With GGA-PBEsol, we obtain for Co7Al in Fm-3m (+1.5% uniaxial strain along [001]) a min. optical phonon freq. at Γ (imag. as negative) of 90.89 cm-1. Calculations on BaCa2I5Br in Cm with r²SCAN+D4 (remark: doubtful) yield a me* of 0.73 mₑ. With rVV10, we obtain for ordered SnPbSTe0.5Se0.5 in Pm, No. 6 a me* of 0.23 mₑ. Calculations on Li2HgSiSe4 in I-42m with r²SCAN yield a mean atomic volume of 24.0 Å3/atom. With GGA-PBEsol, we obtain for Ti4AuSiC2 in P-6m2 a mean atomic volume of 13.1 Å3/atom. With r²SCAN, we obtain for Ag2GeTe3 in Cmc21, No. 36 a min. optical phonon freq. at Γ (imag. as negative) of 21.73 cm-1, a mean phonon thermal conductivity κph at a temperature of 300 K of 0.778 W/m-K and a mean phonon thermal conductivity κph at 300 K, excluding phonon-isotope scattering of 0.781 W/m-K. Calculations on CsAsS2 in Cm, No. 8 with GGA-PBEsol yield an avg. NN distance at the As site (6 neighbors) of 2.606 Å. With HSE, we obtain for ordered In0.375Al0.625P0.75As0.25 in R3m, No. 160 a theoretical direct band gap of 1.781 eV and a harmonic average of the effective mass of holes over crystal directions of 0.307 mₑ. Calculations on ordered LaSn0.25Ge0.75 in Cm, No. 8 with r²SCAN yield a density ρ of 6.513 g/cm3, an average nearest-neighbor distance ⟨dNN⟩ of 2.976 Å, a cell length a of 9.406 Å, a cell parameter along the b axis of 8.412 Å, a lattice constant c of 6.215 Å and a β (conventional cell) of 112.3 degrees. With r²SCAN, we obtain for AlGa2NAs2 in Imm2, No. 44 a mean atomic volume of 18.0 Å3/atom. With r²SCAN, we obtain for CdTl4Sb4S in R3m, No. 160 a min. optical phonon freq. at Γ (imag. as negative) of 18.31 cm-1. Calculations on ordered Zn0.5Hg0.5Sn0.5Ge0.5P2 in I-4, No. 82 with SG4 yield a harmonic average of the effective mass of holes over crystal directions of 0.126 mₑ, a shear modulus (VRH average) of 39.00 GPa, an E_VRH of 99.87 GPa, a c11 of 110.4 GPa, a c12 of 58.53 GPa and a c13 of 58.83 GPa. Calculations on ordered LiMgAl0.5Ga0.5O3 in C2, No. 5 with MACE-MPA-0 (machine-learned potential) yield a formation energy from the elements of -2.56 eV/atom. With r²SCAN, we obtain for InGa3P2As2 in R3m (remark: without LO-TO splitting) a maximum zone-center phonon frequency (no LO-TO splitting) of 365 cm-1. With PET-MAD-S 1.6 (machine-learned potential), we obtain for HfZrAuAg in P4mm, No. 99 (remark: without LO-TO splitting) a maximum zone-center phonon frequency (no LO-TO splitting) of 185 cm-1. Calculations on ordered Cd0.8Zn0.2Se0.4Te0.6 in R3m, No. 160 with AM05+U yield a mean atomic volume of 30.9 Å3/atom. Calculations on WO2 in Fm-3m, No. 225 (under biaxial strain of -0.5% in the (001) plane) with GGA-PBEsol yield a resistivity–mean free path product in the basal plane of 5.680 10⁻¹⁶ Ω m², an out-of-plane (c-axis) ρλ product of 5.911 10⁻¹⁶ Ω m², an energy relative to the unstrained structure of -0.003 meV atom⁻¹ and an average of the two in-plane principal stresses (tension taken as positive) of 0.003 GPa. Calculations on NbCu in P2/m, No. 10 with optB88-vdW yield a N(E) within ~0.4 eV of EF of 0.834 states/eV per atom. Calculations on CoZn in Pm-3m with GGA-PBEsol yield a K0 of 187 GPa. With HSE, we obtain for Rb3YCl6 in R-3, No. 148 (constrained to the Rb3LaCl6 lattice) a theoretical bandgap of 6.30 eV. With mTASK, we obtain for K2NaBi in F-43m a theoretical bandgap of 2.82 eV. With r²SCAN, we obtain for Ga2AlP2Sb in I-4m2, No. 119 a cell length a of 4.026 Å, a lattice constant c of 16.99 Å, a density ρ of 4.224 g/cm3 and an average nearest-neighbor distance ⟨dNN⟩ of 2.432 Å. Calculations on ZrIrLiAl in F-43m with GGA-PBEsol yield a density ρ of 8.579 g/cm3, an average nearest-neighbor distance ⟨dNN⟩ of 2.712 Å, a cell length a of 6.263 Å and an avg. NN distance at the Li site (8 neighbors) of 2.712 Å. Calculations on YZrP2 in R-3m, No. 166 with PET-OMAD-S (machine-learned potential) yield a formation energy from the elements of -1.58 eV/atom.